Simulation summary

Within HSE06, a Pb substitutional on Tl in Tl₃VSe₄ [#217] is found to have a transition level above valence band (+1/0) of 1.33 eV, a transition level below conduction band (+1/0) of 0.97 eV, a transition level above valence band (0/-1) of 1.47 eV and a transition level below conduction band (0/-1) of 0.83 eV. Within r2SCAN, the (100) surface of La5Sn2O12 [C2/m] (ending in LaSn2O4 over 2 O) is found to have a work function of 2.93 eV. Within r2SCAN, a small hole polaron in HgBeSe₂ [#33] (remark: no self-trapped carrier was found) is found to have a trapping energy of 0.00 eV. The (001) surface of Mg2AgSn [P4/mmm] (ending in half a plane of Sn over Mg) was studied in r2SCAN, where its surface energy equals 0.54 J/m2.